First-principles data

r²SCAN on HSE06 geometries gives Ni on Si's site in 4H-SiC (space group P63mc) (4H polytype, charge 0, spin 1, on the hexagonal site of Si, about Cs symmetry, nucleus: C with 3 Si at 1.86 Å and 1 Ni at 1.97 Å, 1.97 Å from the atom with the most spin) (remark: in a test radical the isotropic part was over 25% off the all-electron value) an A<sub>iso</sub>(¹³C) of 34.8 MHz and an anisotropic ¹³C HFC A<sub>aniso</sub> (A∥ = A<sub>iso</sub> + 2A_aniso) of 10.6 MHz.

PBEsol on HSE06 geometries predicts that F<sub>C</sub> in diamond (carbon) (charge -2, spin 1/2, about Cs symmetry, nucleus: C with 4 C at 1.53 to 1.55 Å, 2.33 Å from the atom with the most spin, mean of 2 alike) has an A<sub>iso</sub>(¹³C) of 24.9 MHz, an anisotropic ¹³C HFC A<sub>aniso</sub> (A∥ = A<sub>iso</sub> + 2A_aniso) of 2.34 MHz and a local spin population from Voronoi analysis of 0.021 electrons.

r²SCAN on HSE06 geometries predicts that C on O's site in alpha-quartz SiO2 (space group P3221) (charge -1, spin 1/2, about C1 symmetry, nucleus: C with 2 Si at 1.74 Å, part of the defect and with the most spin) (remark: in a test radical the isotropic part was over 25% off the all-electron value) has an A<sub>iso</sub>(¹³C) of 105 MHz and an anisotropic ¹³C HFC A<sub>aniso</sub> (A∥ = A<sub>iso</sub> + 2A_aniso) of 65.0 MHz.

DD-PBE0 on HSE06 geometries gives C<sub>i</sub> in silicon-I (charge -1, spin 1/2, about Cs symmetry, nucleus: C with 3 Si at 1.76 to 1.81 Å, part of the defect, 1.76 Å from the atom with the most spin) (remark: rough, as it's sensitive to the k-mesh) an A<sub>iso</sub>(¹³C) of 4.35 MHz and an anisotropic ¹³C HFC A<sub>aniso</sub> (A∥ = A<sub>iso</sub> + 2A_aniso) of 1.69 MHz.